r2SCAN meta-GGA gives Ag4SiGeS6 (P21) a volume per atom of 22 Å^3/atom.